First-principles data

MACE-MPA-0 (machine-learned potential) gives SnSiO3 in Pm-3m a compression modulus of 185 GPa.